Computed values

crystal & symmetry & case & functional & remark & result \\
\hline
C11b AlCr₂(100) surface & - & 8.9 Å film & GGA-PBE & doubtful & average nearest-neighbour interatomic distance 2.355 Å; slab thickness between the outermost nuclei 7.799 Å; min. internuclear distance 2.186 Å \\
Hf₄CN(010) surface & Cmmm, orthorhombic & 7.6 Å film & GGA-PBE & - & average nearest-neighbour interatomic distance 2.230 Å; slab thickness between the outermost nuclei 6.656 Å; min. internuclear distance 2.195 Å \\
Bi & - & thin film exposing the (112̄0) face, about 12 Å thick, with Sb for the outermost Bi & GGA-PBE & - & average nearest-neighbour interatomic distance 2.917 Å; separation of the outermost nuclei along the surface normal 8.589 Å; minimum distance d_min from a substitution site to any atom in the rest of the slab 3.083 Å \\
Al₂GaInN₄(010) surface & Cm, monoclinic & 8.1 Å film & GGA-PBE & - & average nearest-neighbour interatomic distance 1.902 Å; slab thickness between the outermost nuclei 6.807 Å; min. internuclear distance 1.800 Å \\
Cd2SeTe & R3m & (11-20) surface, 4.5 Å film & GGA-PBEsol & - & average nearest-neighbour interatomic distance 2.618 Å; slab thickness between the outermost nuclei 2.978 Å; min. internuclear distance 2.567 Å \\
rock-salt RbCl & Fm-3m & (001) surface, 13.1 Å film & GGA-PBEsol & - & average nearest-neighbour interatomic distance 3.245 Å; slab thickness between the outermost nuclei 9.789 Å; min. internuclear distance 3.237 Å \\
KNa2AuO2 & Pnnm & (001) surface, 7.9 Å film & GGA-PBE & - & average nearest-neighbour interatomic distance 2.210 Å; slab thickness between the outermost nuclei 5.938 Å; min. internuclear distance 2.037 Å \\
C40 NbSi₂(0001) surface & - & 8.8 Å film & GGA-PBEsol & - & average nearest-neighbour interatomic distance 2.562 Å; slab thickness between the outermost nuclei 6.596 Å; min. internuclear distance 2.539 Å \\
NiPt & R-3m & (10-10) surface, 6.2 Å film & DFT-LDA & - & average nearest-neighbour interatomic distance 2.476 Å; slab thickness between the outermost nuclei 5.145 Å; min. internuclear distance 2.398 Å \\
In₂SeS & P3̄m1, trigonal & two-dimensional crystal, 2 layers & PBE+D3(BJ) & - & average nearest-neighbour interatomic distance 2.601 Å; separation of the outermost nuclei along the surface normal 13.59 Å; mean interlayer d-spacing 8.398 Å \\
TiHfO₄(100) surface & Pmn2₁, orthorhombic & 3.9 Å film & GGA-PBEsol & - & average nearest-neighbour interatomic distance 1.834 Å; slab thickness between the outermost nuclei 2.438 Å; min. internuclear distance 1.805 Å \\
Ta₃Ge₅Si(001) surface & C2, monoclinic & 6.8 Å film & GGA-PBE & - & average nearest-neighbour interatomic distance 2.661 Å; slab thickness between the outermost nuclei 4.895 Å; min. internuclear distance 2.554 Å \\
InY₄N₅(010) surface & Immm, orthorhombic & 9.7 Å film & GGA-PBEsol & - & average nearest-neighbour interatomic distance 2.332 Å; slab thickness between the outermost nuclei 7.267 Å; min. internuclear distance 2.303 Å \\
Sc₄YN₅(010) surface & Immm, orthorhombic & 6.9 Å film & GGA-PBE & - & average nearest-neighbour interatomic distance 2.236 Å; slab thickness between the outermost nuclei 4.668 Å; min. internuclear distance 2.173 Å \\
Ti₄CN₃(110) surface & P4/mmm, tetragonal & 8.5 Å film & GGA-PBEsol & - & average nearest-neighbour interatomic distance 2.033 Å; slab thickness between the outermost nuclei 6.541 Å; min. internuclear distance 1.931 Å \\
Pb₄AuRh(100) surface & I422, tetragonal & 7.1 Å film & GGA-PBE & - & average nearest-neighbour interatomic distance 2.802 Å; slab thickness between the outermost nuclei 5.585 Å; min. internuclear distance 2.724 Å \\